compound	theory	softest optical mode frequency at q = 0 (negative if unstable) [cm^-1]
tetrataenite (FeNi)	MACE-MPA-0 (machine-learned potential)	167.7